First-principles data

Compound & Symmetry & Theory & Result \\
\hline
Zr3GaO & Cmcm & r²SCAN & abs(C_Q) for O 1.10 MHz; maximum oxygen nuclear quadrupole resonance (NQR) frequency 0.324 MHz \\
Tl3Mn2CrS6 & C2/m & r²SCAN & abs(C_Q) for Cr 2.19 MHz; maximum chromium nuclear quadrupole resonance (NQR) frequency 1.10 MHz \\
SnAtCl & Pnma & r2SCAN+rVV10 & abs(C_Q) for Cl 15.1 MHz; maximum chlorine nuclear quadrupole resonance (NQR) frequency 7.58 MHz \\
Rb2CuMnS4 & Fddd & r2SCAN+rVV10 & abs(C_Q) for Cu 3.36 MHz; maximum copper nuclear quadrupole resonance (NQR) frequency 1.70 MHz; zz component of the Mn electric-field-gradient tensor in its principal axis system -0.72 ×10²¹ V/m²; Mn quadrupolar asymmetry parameter η_Q 0.06; abs(C_Q) for Mn 5.72 MHz; maximum manganese nuclear quadrupole resonance (NQR) frequency 1.72 MHz \\